GaB2NAs2 (P3m1), neutral B vacancy (next to 1 N), 54-atom cell, from the pure elements by HSE (remark: doubtful: it includes the strain energy of another functional's geometry) => formation energy 2.7 eV
WC-type ZrSe (P-6m2), neutral H interstitial, 54-atom cell by HSE12s => density of states within about 0.4 eV of the Fermi level 0.160 states/eV per atom
V3As2 (P4/m), point defect Ga(As) (8-fold site), substituted fraction x = 1/16 by r²SCAN (remark: doubtful) => substitution energy 1.3 eV
Mg3WPt12 (P4/mmm), Sn substituting for Mg (site 1 of 2), 1 in 6 by r2SCAN+rVV10 (remark: doubtful) => substitution energy 0.5 eV
ScY2As2 (P4/mbm), point defect P(As), substituted fraction x = 1/12 by HSE (remark: doubtful: it includes the strain energy of another functional's geometry) => substitution energy -0.1 eV
NbTa2Se6H3 (Cm) by HISS => calculated band gap 2.5 eV
TaYGe (I4/mmm), point defect Ge(Ta)^{×}, 30-atom host supercell by HSE => density of states within about 0.4 eV of the Fermi level 0.610 states/eV per atom
InCu3O6 (C2/m), point defect Au(Cu) (4-fold site), substituted fraction x = 1/9 by r²SCAN => lattice constant a 6.969 Å, lattice constant b 9.733 Å, lattice constant c 3.134 Å, mean distance from the doped site to its 4 nearest neighbours 1.942 Å, change in volume per atom 2.144 %
1T-VSe2 (P-3m1), S substituting for Se, 1 in 18 by MACE-MPA-0 (machine-learned potential) (remark: doubtful: it includes the strain energy of another functional's geometry) => substitution energy -0.1 eV
SnGe6Si9 (Pm), neutral Li interstitial, 32-atom cell by HSE => calculated widest gap near the Fermi level 0.442 eV, calculated gap between filled and empty levels 0.000 eV
Zn4S2SeTe (P3m1), neutral Se interstitial, 32-atom cell by GGA-PBEsol => largest shift of a host atom 1.507 Å
AlZn3Cu4Ca2 (P-4m2), point defect Al(Cu)^{×} (site 3 of 3), 30-site supercell, all Δμ = 0 relative to the elemental phases by SOGGA11 (remark: doubtful: it includes the strain energy of another functional's geometry) => formation energy 0.2 eV
Hf2V2C3N (Pmmm), neutral V vacancy (next to 4 C and 2 N), 32-atom cell by GGA-PBEsol => density of states within about 0.4 eV of the Fermi level 0.450 states/eV per atom
Al2NiTi (P3m1), point defect O(i)^{×}, 36-atom host supercell by HSE => density of states within about 0.4 eV of the Fermi level 0.425 states/eV per atom
HfTiAl2 (P4/mmm), Zr substituting for Hf, 1 in 8 by LDA => density of states within about 0.4 eV of the Fermi level 0.825 states/eV per atom
AgTi3S6 (R-3) by r²SCAN => volume 20 Å³ per atom